DFT results

Formula	System	Method	Bond length between Ga and the ligand O atom [Å]	Gallium–hydroxide bond length [Å]	Shortest Ga–OH2 bond length [Å]	Maximum Ga–O(water) bond length [Å]
[Ga(HO₂)(OH)(H₂O)₄]⁺ cation in water	octahedral, singlet, ligand bound by 1 O, protonated at O; ligand, in any protonation state: peroxide	B3LYP-D4/C-PCM with no outer waters	1.925	1.853	2.065	2.108
aqueous [Ga(H3SiO4)(OH)(H2O)4]⁺	octahedral, singlet, ligand bound by 1 O, protonated at O ×3; ligand, in any protonation state: silicate	B3LYP-D4/C-PCM with no outer waters	1.883	1.857	2.075	2.110